DFT results

SiC (silicon carbide) (P6_3mc), substitutional In on the Si site at the (4,4) quadruple Shockley stacking fault on the (0001) plane, 4H, Zhdanov sequence towards the Si face, q = -1 by r2SCAN (VASP) → Bader charge of In at the site nearest the fault plane 1.2 e, d_min(In–C) at the site closest to the fault plane 2.122 Å, off-site shift Δr(In) at the site closest to the fault 0.00 Å, Bader charge of In far from the fault 1.2 e, minimum In–C distance far from the fault plane 2.121 Å, In off-site displacement (far from the fault plane) 0.01 Å
one In atom on unsupported monolayer 1H-MoS2 with a 21.8° tilt boundary of pentagon-heptagon pairs, S-S bonded, at its adsorption site by r2SCAN+rVV10 → net atomic charge of In from Bader analysis 0.73 e, minimum In–S distance 2.87 Å
pristine surface of amorphous InGaZnO4, surface In atom (bonded to 4 O, and to Cl of the adsorbate; 1.2 Å below the adsorbate-free surface's top heavy atom) beside intact adsorbed HfCl4, coverage = 0.86/nm2 by r2SCAN on r2SCAN+rVV10 geometries (remark: one small patch, and a learned potential made the glass) → net Bader charge of the indium atom in the ground state 1.85 e, Bader charge on core-ionised In, counting the hole's positive charge 2.27 e
one In atom on free-standing monolayer 1T-HfSe2 with one Se vacancy in the upper face, where it lands from above by r2SCAN+rVV10 → net atomic charge of In from Bader analysis 0.26 e, minimum In–Hf distance 3.36 Å
bixbyite indium oxide (Ia-3), O(i)-Ga(In) associate, charge state 0, at the In site coordinated by 6 O at 2.13–2.23 Å by DFT (r2SCAN) → In Bader charge (one atom, 3.1 Å from the defect center) 1.95 e, In Bader charge (one atom, 3.2 Å from the defect center) 1.98 e, mean Bader charge per atom for 2 In atoms lying 3.3 Å from the defect center 1.95 e, In Bader charge (one atom, 3.4 Å from the defect center) 1.94 e, O Bader charge (one atom, 3.4 Å from the defect center) -1.28 e, mean Bader charge per atom for 2 O atoms lying 3.7 Å from the defect center -1.29 e
In interstitial in a-Si3N4, in charge state +1, mean value across supercells by DFT (r2SCAN) (remark: a learned potential made the glass; charge or spin leaves the guest in some cells) → q_Bader(In) at the migration saddle 1.36 e, net spin moment at the migration saddle point 0 μ_B, In nearest-neighbor distance at the top of the migration barrier 2.04 Å, strain energy of the glass at the transition state of migration 7.39 eV
zinc-blende InP (F-43m), vacancy of P, charge +1, atom: In with 3 P at 2.60 to 2.65 Å and 1 In at 3.27 Å, 2.1 Å from the defect by DFT (r2SCAN) (remark: the vacancy's electrons may be shared out unevenly) → net Bader charge on In in the ground state 0.55 e, defect-induced change in the Bader charge on indium -0.27 e
In interstitial in a-InGaZnO4, charge +3 e, most stable site in each amorphous cell, cell-averaged by DFT (r2SCAN) (remark: a learned potential made the glass) → net atomic charge of In from Bader analysis 1.93 e, total magnetization 0 μ_B
ZnO (zinc oxide) (P6_3mc), indium replacing zinc at the prismatic stacking fault on the (11-20) plane, 1/2[1-101] shift, net charge +1 in units of the elementary charge by DFT (r2SCAN) → Bader charge of In at the site nearest the fault plane 1.83 e, d_min(In–X) at the site nearest the fault plane, X = any neighboring atom 2.029 Å, Bader charge of In far from the fault 1.84 e, nearest-neighbor distance of In far from the fault 2.056 Å
bare Rh(111), In atom (in CH3In; bonded to C, and to 3 Rh of the surface) of reacted InMe3 (split into CH3In (on Rh) and 2 × CH3 (on Rh)), coverage 1.01 per nm² by r2SCAN on r2SCAN+rVV10 geometries (remark: other products may be lower) → net Bader charge of the indium atom in the ground state 0.81 e, Bader charge on core-ionised In, counting the hole's positive charge 0.81 e, increase in the adsorbate's Bader electron population with the core hole (an overestimate of the charge transfer) 0.99
single In atom on freestanding monolayer 1H-TaS2 with a V_Ta defect, at its adsorption site by rev-vdW-DF2 → net atomic charge of In from Bader analysis 0.70 e, Hirshfeld spin moment of In 0.00 μ_B, total magnetization 0 μ_B, minimum In–S distance 2.61 Å
BAs (boron arsenide) (F-43m), In substituting for B at the (111) coherent twin boundary, rotational twin, charge state 0 by r2SCAN (VASP) → Bader charge of In at the site nearest the fault plane 0.6 e, d_min(In–As) at the site closest to the fault plane 2.417 Å, off-site shift Δr(In) at the site closest to the fault 0.03 Å, Bader charge of In far from the fault 0.6 e, minimum In–As distance far from the fault plane 2.414 Å, In off-site displacement (far from the fault plane) 0.01 Å